{"formula": "MgO", "case": "Cr(Mg) defect, charge +1, spin 3/2, about Oh symmetry, nucleus: Mg with 6 O at 2.08 to 2.12 Å, 2.99 Å from the atom with the most spin, mean of 12 alike", "xc": "r2SCAN on HSE06 geometries", "quadrupole coupling eQVzz/h of ²⁵Mg [MHz]": -0.96, "net spin on the atom (in its Voronoi cell) [electrons]": 0.001}